DFT results

an uncharged 180° domain wall in an SnS-type monolayer of Pb2SeTe (Pb and Se above, Pb and Te below) (started on a row with a lower metal, two walls per 10 cells) was studied in r2SCAN+rVV10 (remark: not checked against measurements; the wall may be at a saddle, and functionals differ widely), where its domain wall formation energy (< 0 when stripe domains are lower in energy) equals 7.22 meV/Å, its w$_{DW}$ from the steepest inter-row gradient equals 9.9 Å and its peak polar displacement between the walls normalised to that of the uniformly polarised layer equals 0.97.
an uncharged 180° domain wall in an SnS-type monolayer of PbGeSe$_2$ (Ge and Se above, Pb and Se below) (wall seeded at an upper-metal atomic row, 2 walls per 6 cells) was studied in DFT (PBEsol) (remark: not checked against measurements; the wall may be at a saddle, and functionals differ widely), where its domain wall formation energy (< 0 when stripe domains are lower in energy) equals 36.80 meV/Å and its peak polar displacement between the walls normalised to that of the uniformly polarised layer equals 1.11.
Within DFT (PBEsol), an uncharged 180° domain wall in an NbOI2-type monolayer of NbOClBr (Cl above, Br below) (started between two pairs of chains, two walls per 2 cells) (remark: not checked against measurements; the wall may be at a saddle, and functionals differ widely) is found to have a domain wall formation energy (< 0 when stripe domains are lower in energy) of 0.25 meV/Å and a peak polar displacement between the walls normalised to that of the uniformly polarised layer of 0.99.